First-principles data

| compound | space group | system | functional | remark | DOS near EF (about ±0.2 eV) [states/eV per atom] |
|---|---|---|---|---|---|
| VAu3 | P4/nmm | - | r²SCAN+SOC | - | 0.671 |
| Sc3Pd2 | P4/mbm | (100)-oriented surface, 3.6 Å thick layer | LDA | - | 1.271 |
| Sc5SbSe5 | C2/m | (100) surface, 17.3 Å film | LDA | - | 0.481 |
| SrCaAu2Ga2 | P-3m1 | (11-20)-oriented surface, 4.6 Å thick layer | r²SCAN+SOC | doubtful | 0.556 |